Task: estimate the r²SCAN result for NaIn4Se5 in I4/m, No. 87.
Answer: formation energy -0.73 eV/atom

Q: What does r²SCAN give for the (11-20) surface of InN in P63mc?
A: The ionization energy is 5.36 eV.

Task: estimate the r²SCAN+rVV10 result for ordered Hg0.5Cd0.5As2 in C222_1, No. 20.
Answer: mass per unit volume 6.78 g cm⁻³, E_compound − E_competing phases 20 meV/atom and cohesive energy 2.43 eV/atom

Q: What does r²SCAN+rVV10 give for ordered K0.5Li0.5BaAgPoTe2 in Pmmn, No. 59?
A: The width of the transparency window above the lowest plasmon is 0.00 eV, the hyperbolic bandwidth is 1.43 eV, the chroma in the L*a*b* color space is 30, the color coordinate L* is 52, the colour coordinate a* is 30 and the colour coordinate b* is 0.0.

Task: estimate the r²SCAN result for Be2GaC in P-3m1, No. 164.
Answer: transport spin polarization (negative if minority spins dominate) 0.00 %, smallest principal plasma frequency 6.93 eV, max. eigenvalue of the ωp tensor 7.27 eV, resistivity scaling figure of merit ρ0 × λ 11.8 10⁻¹⁶ Ω m², resistivity–mean free path product along the most favorable axis 11.1 10⁻¹⁶ Ω m² and highest ρλ among the transport axes 13.6 10⁻¹⁶ Ω m²

Q: What does r²SCAN give for MgGa in P4_2/mnm, No. 136?
A: The B0 is 44 GPa.

Task: estimate the r²SCAN, initial state alone result for LiZnTiWO6 in R3 (element: W).
Answer: site-averaged W 4f7/2 BE (initial-state approximation) 34.17 eV and initial-state ΔEB of W 4f7/2 (max − min over sites) 0.00 eV

Task: estimate the r²SCAN+rVV10, averaged at 300 K result for Sr3Sn2O5S2 in I4/mmm.
Answer: direction-averaged hole mass 1.21 m_e